DFT results

crystal  space group  functional  bulk elastic modulus [GPa]
Sc5AsO4  Immm  PBEsol  146
CuGa2PS2  I-4m2  LDA  93